DFT results

ZrPtGe2 in P4/nmm
functional: LDA
electronic DOS in a window of about ±0.2 eV centered on the Fermi energy: 0.477 states/eV per atom

CaHf2Ir2 in Fmmm
functional: r2SCAN
electronic DOS in a window of about ±0.4 eV centered on the Fermi energy: 0.587 states/eV per atom

ordered GaP0.4As0.6 in I-4m2
functional: GFN1-xTB (tight binding)
average volume per atom: 23 Å^3/atom

Zn3SSeTe in Cm, strained +2.25% in shear between [001] and [010]
functional: HSE06
calculated smallest direct gap: 2.119 eV

MgTl2O2 in R-3m
functional: r2SCAN+D3(BJ)
hole eff. mass (directional harmonic avg.): 0.637 m_e

Ir2Cu2Pt in C2/m
functional: HSE03
calculated band-gap energy: 0.0 eV

Bi3AsSe6 in R3m
functional: r2SCAN+D3(BJ)
hole eff. mass (directional harmonic avg.): 0.308 m_e

ScAs3Te6 in R3m
functional: TASK
hole eff. mass (directional harmonic avg.): 0.296 m_e

Nb2AuC in R-3m
functional: LDA
E_form: -0.5 eV atom⁻¹

Cu4TiTe4 in I-42m
functional: HISS+SOC
calculated band-gap energy: 1.6 eV

Rb2PdO2 in Immm
functional: r2SCAN
average volume per atom: 18 Å^3/atom

LaY2HfO in P4/mmm
functional: SevenNet-0 (machine-learned potential)
remark: doubtful: it relaxed to a cell whose proportions differ from the given one's by over 8%
stiffness matrix element C44: 19.18 GPa
ν_VRH: 0.361
aggregate compressional wave velocity V_P: 3.619 km/s
transverse acoustic velocity v_T in polycrystalline form: 1.689 km/s
elastic-constant Debye temperature T_D: 193.5 K